First-principles data

AgMnO₂ in C2/m was studied in SCAN+rVV10 (remark: not the ground state), where its highest spin magnetic moment among all atomic sites equals 3.695 Bohr magnetons.

Within HSE06 hybrid DFT, La₂FeAlO₆(100) in I4/m (d_slab = 5.4 Å) (remark: not the ground state; doubtful: the result may have an error that comes from the set-up or the analysis) is found to have a highest spin magnetic moment among all atomic sites of 3.972 Bohr magnetons.

Within HSE12, M-type GdTaO₄(010) in C2/c (d_slab = 5.5 Å) is found to have a highest spin magnetic moment among all atomic sites of 6.920 Bohr magnetons.

Within r2SCAN meta-GGA, a sheet of Mg2VI6 in P-31m (2 layers) is found to have a highest spin magnetic moment among all atomic sites of 2.654 Bohr magnetons.

The (110) surface of NiAlS2 in I-42d (5.5 Å film) was studied in r2SCAN meta-GGA, where its highest spin magnetic moment among all atomic sites equals 0.886 Bohr magnetons.

Within r2SCAN meta-GGA, NaHoS₂(10-10) in R-3m (d_slab = 4.5 Å) (remark: not the ground state; doubtful: the cell isn't fully relaxed) is found to have a highest spin magnetic moment among all atomic sites of 3.929 Bohr magnetons.

USbSe(100) in P4/nmm (d_slab = 10.2 Å) was studied in GGA-PBEsol (remark: doubtful: differences from other cells or methods may come from unequal k-meshes, smearings or other settings), where its highest spin magnetic moment among all atomic sites equals 2.220 Bohr magnetons.

Within r2SCAN+rVV10, Ca2MnBr6 in C2/m is found to have a highest spin magnetic moment among all atomic sites of 4.623 Bohr magnetons.

Indium substituting for tin (InSn) in Ba₃HfSn₂O₉ in P-3m1 (substituted fraction x = 1/6) was studied in GGA-PBEsol, where its highest spin magnetic moment among all atomic sites equals 0.058 Bohr magnetons.

Within HSE12s, the neutral ruthenium vacancy (VRu) in a sheet of Ag₂RuBr₆ (calculated in a cell of 36 atoms) is found to have a highest spin magnetic moment among all atomic sites of 1.456 Bohr magnetons.

RaMoF₆ in R-3m was studied in PBEsol+SOC, where its highest spin magnetic moment among all atomic sites equals 1.667 Bohr magnetons and its largest single-atom μ_orb (magnitude) equals 0.384 Bohr magnetons.

Within r2SCAN meta-GGA, the neutral indium vacancy (VIn) (site 2 of 4) in In₂AlN₃ in Cm (calculated in a cell of 36 atoms) (remark: doubtful) is found to have a highest spin magnetic moment among all atomic sites of 0.536 Bohr magnetons.